Calculated properties

## ordered In0.25Al0.75P (space group Pc)
HSE06 hybrid DFT results
calculated largest energy gap near the Fermi level: 2.564 eV
calculated occupied-unoccupied gap: 2.564 eV

## cubic BAs (space group F-43m), (110) surface, 11.8 Å film
r2SCAN meta-GGA results
electron affinity (EA): 4.9 eV

## SnI2 (space group C2/m), isolated sheet, number of layers: 2
r2SCAN meta-GGA results
electron affinity (EA): 3.7 eV

## ScInN2 (space group C2/c), C substituting for N (next to 3 In and 3 Sc), 1 in 16
HSE06 hybrid DFT results
calculated largest energy gap near the Fermi level: 1.541 eV
calculated occupied-unoccupied gap: 0.000 eV
highest spin magnetic moment among all atomic sites: 0.439 Bohr magnetons

## Hf3Rh4In (space group C2/m)
HISS results
calculated bandgap energy: 0.0 eV

## ordered In0.625Al0.375P (space group Cm)
DD-r2SCANH results
calculated largest energy gap near the Fermi level: 2.216 eV
calculated occupied-unoccupied gap: 2.216 eV

## Sc4InAlN6 (space group P3m1), O substituting for N (site 1 of 6), 1 in 24
MACE-MPA-0+D3(BJ) (machine-learned potential) results
substitutional energy: -3.0 eV

## FeBaP (space group P4/nmm), (100)-oriented surface, 13.3-Å-thick slab
HSE06 hybrid DFT results
mean density of states in a window of roughly ±0.2 eV centred on EF: 0.489 states/eV per atom

## BaLa2Co (space group R-3m), (11-20) surface, 4.0 Å film
GGA-PBEsol results
surface energy σ: 0.7 J m-2

## Sc3Au2Ga4 (space group C2/m), (001) surface, 14.6 Å film
r2SCAN meta-GGA results
surface energy σ: 1.1 J m-2

## Cu2ZnAlSe4 (space group I-42m), neutral Se interstitial, 32-atom cell
r2SCAN+SOC results
mean density of states in a window of roughly ±0.4 eV centred on EF: 0.467 states/eV per atom

## Sn2TiZrSe8 (space group P3m1), substitutional Bi on the Sn site (Bi_{Sn}) (site 2 of 2), site fraction 1/6
optB86b-vdW results
remark: doubtful: it includes the strain energy of another functional's geometry
substitutional energy: 0.9 eV

## H2InAsO5 (space group P-1), Cd substituting for In, 1 in 4
GGA-PBEsol results
net magnetic moment of the simulation cell (spin only): 1 Bohr magnetons
highest spin magnetic moment among all atomic sites: 0.376 Bohr magnetons

## In2AgCuTe4 (space group Pm)
r2SCAN meta-GGA results
cell volume per atom: 32 Å³ per atom

## IrNb2Si2 (space group C2/m), neutral H interstitial (H_{i}), 30-atom host supercell
GGA-PBEsol results
mean density of states in a window of roughly ±0.4 eV centred on EF: 0.471 states/eV per atom

## Al4ScLa3O12 (space group Im-3m)
r2SCAN meta-GGA results
remark: doubtful
mh* (harmonic average over directions): 0.846 mₑ